compound; symmetry; case; theory; remark; result
HfTi2PdNi3P4; Pm; (001)-plane biaxial strain: -1%; DFT-PBEsol; -; atomic volume 13.7 Å³/atom
Ba6NiMn; P-31c; -; PET-OMat-S (machine-learned potential); "not the ground state; without LO-TO splitting"; maximum zone-center phonon frequency (no LO-TO splitting) 119 cm⁻¹
NbMnRhAl; F-43m; -; DFT-PBEsol; -; "DOS within ~0.2 eV of EF 0.088 states/eV per atom; G_VRH 107.1 GPa; Hill-averaged Young's modulus 277.6 GPa; elastic modulus C11 377.4 GPa; elastic modulus C12 151.0 GPa; elastic modulus C44 103.2 GPa"
Mg2Hg6S5Se3; P3m1; +1.2% biaxial strain in the (11-20) plane; DFT (r2SCAN); -; "cell parameter a 4.249 Å; lattice parameter c 27.77 Å; ρ 6.390 g cm⁻³; mean NN distance 2.558 Å; shortest Se–neighbor distance in the first coordination shell 2.569 Å; first-shell Se bond distance (max.) 2.687 Å"